Crystal & Case & Functional & Remark & ΔH relative to AbA BcB [meV per unit cell] & Spacing of the atomic planes bounding the van der Waals gap [angstrom] \\
\hline
bilayer of MoSSe (Se-Mo-S from the bottom) on MoSSe (S-Mo-Se from the bottom) midway between AbA BcB and AbA CaC stacking & compressive normal stress of 2 GPa across the layers, letters run bottom to top, capital letters denote anions & LDA & not checked against measurements & 31.95 & 3.029 \\